At the revPBE level, the (010) PdPtSi$_2$ surface (Pmc2$_1$, No. 26) (t$_{film}$ = 12.2 Å) (remark: doubtful: it includes the strain energy of another functional's geometry) shows a γ$_{surf}$ of 1.81 J/m².
According to GGA-PBE, the (11-20) surface of GaAlSb2 (R3m) (4.4 Å film) has a γ$_{surf}$ of 0.41 J/m².
At the SCAN level, the (001) CsI$_3$ surface (Pnma, No. 62) (t$_{film}$ = 15.7 Å) (remark: doubtful: it includes the strain energy of another functional's geometry) shows a γ$_{surf}$ of 0.09 J/m².
At the GGA-PBEsol level, the (001) ordered Hf$_{0.5}$Zr$_{0.5}$N surface (I4$_1$/amd, No. 141) (t$_{film}$ = 9.0 Å) shows a γ$_{surf}$ of 1.71 J/m².
At the r²SCAN level, the (11$\bar{2}$0) ordered Mg$_{0.5}$Cd$_{0.25}$Zn$_{0.25}$O surface (P3m1, No. 156) (t$_{film}$ = 8.3 Å) shows a γ$_{surf}$ of 1.15 J/m².
According to GGA-PBEsol, the (001) surface of Al2Cu (P2/m) (6.6 Å film) has a γ$_{surf}$ of 1.11 J/m².
According to r2SCAN+rVV10, the (100) surface of LiCoAs (P4/nmm) (7.5 Å film) (remark: doubtful: it includes the strain energy of another functional's geometry) has a γ$_{surf}$ of 1.36 J/m².
According to GGA-PBE, the (001) rutile HfO$_2$ surface (t$_{film}$ = 6.4 Å) has a γ$_{surf}$ of 1.53 J/m².